Compound & Case & Method & Remark & Result \\
\hline
Rh in place of one Ti atom 4.2 Å below the Si-terminated C49-TiSi2(021) surface & axes a < c < b & rev-vdW-DF2 & this method missed its lab check on pure metals; the real surface would probably be partly covered by its own adatoms & Rh_Ti defect formation energy with chemical potentials from solid Rh and solid Ti 1.76 eV; segregation energy relative to the equivalent site 4.5 Å below the surface (negative if this site is favored) 0.02 eV \\
one Mg atom filling a single Si vacancy 3.4 Å beneath the Si/Ti-terminated (210) facet of TiSi & axes b < c < a & RPBE on rescaled rev-vdW-DF2 geometries & the same calculation in rev-vdW-DF2 missed its lab check on pure metals & Mg_Si defect formation energy with chemical potentials from solid Mg and solid Si 2.78 eV; segregation energy relative to the equivalent site 5.0 Å below the surface (negative if this site is favored) 0.17 eV \\